DFT results

We ran r2SCAN+rVV10 with HSE06 band edges on SrS2(001) grown on Cu2SiS3(010) and found that its VBO (SrS2 − Cu2SiS3) is 0.616 eV and its CBO (SrS2 − Cu2SiS3) is 0.486 eV. We ran r2SCAN+rVV10 on KN3(100) with a PtS2(0001) overlayer and found that its work of separation is 0.276 J/m^2, its minimum atom–atom distance between film and substrate is 3.16 Å and its interface dipole (ID) is 0.248 eV. When La2Hf2O7(110) with a Cu3NbSe4(110) overlayer is calculated with r2SCAN+rVV10, the work of separation is 0.694 J/m^2, the minimum atom–atom distance between film and substrate is 1.90 Å and the interface dipole (ID) is 1.35 eV. When Ag2BaSnS4(010) grown on Ag3PSe4(010) is calculated with r2SCAN+rVV10 with HSE06 band edges, the VBO (Ag2BaSnS4 − Ag3PSe4) is 0.422 eV and the CBO (Ag2BaSnS4 − Ag3PSe4) is 0.415 eV.